{"formula": "NbCoSi", "sg": "Pnma", "xc": "r2SCAN", "equilibrium crystal shape (ECS) elongation": 1, "flatness of the Wulff construction": 1.03, "area fraction of the dominant facet family in the Wulff shape [%]": 33.6, "Wulff-averaged surface energy [J/m^2]": 2.80, "ΔE_f (5 nm particle) [eV per atom]": -0.402, "sphericity Ψ of the equilibrium particle shape": 0.96}